Calculated properties

DFT (r2SCAN) predicts that orthorhombic Ti3Ni4Ge4 in Immm (+1% biaxial strain parallel to (001), zero out-of-plane strain) has an avg. NN distance r_NN of 2.431 Å, a minimum distance from Ti to its nearest neighbors of 2.646 Å and a longest Ti bond length in the first coordination shell of 2.805 Å. DFT (PBEsol) gives tetragonal ZrCoGa5 in P4/mmm (lattice parameters set to LuCoGa5 values) an avg. NN distance r_NN of 2.564 Å and an average Zr-site bond length (12 nearest neighbors) of 2.900 Å. DFT (r2SCAN) predicts that Zr3Bi2Sb in Cmcm (-4.5% uniaxial strain along [010], other dimensions held) has an avg. NN distance r_NN of 2.908 Å, a minimum distance from Bi to its nearest neighbors of 2.892 Å and a longest Bi bond length in the first coordination shell of 3.262 Å. DFT (r2SCAN) predicts that monoclinic Zn3CdHgSeTe4 in Pm (ε = +3% along [010], all other strain components zero) has an avg. NN distance r_NN of 2.656 Å, a minimum distance from Hg to its nearest neighbors of 2.798 Å and a longest Hg bond length in the first coordination shell of 2.831 Å. DFT (r2SCAN) predicts that monoclinic InNbO4 in C2/c (lattice parameters set to BiNbO4 values) has an avg. NN distance r_NN of 1.968 Å and an average In-site bond length (8 nearest neighbors) of 2.432 Å. DFT (r2SCAN) gives orthorhombic Pd5Sn in Pmmn (lattice parameters set to Pd5Al values) an avg. NN distance r_NN of 2.733 Å and an average Sn-site bond length (12 nearest neighbors) of 2.747 Å. DFT (r2SCAN) predicts that CuAgAs2N4 in I-4 (on the lattice of CuAgP2N4) has an avg. NN distance r_NN of 1.831 Å and an average As-site bond length (4 nearest neighbors) of 1.749 Å. DFT (r2SCAN) gives TiCu5As in P4/mmm (on the lattice of TiNi5As) an avg. NN distance r_NN of 2.406 Å and an average Cu-site bond length (first coordination sphere) of 2.512 Å.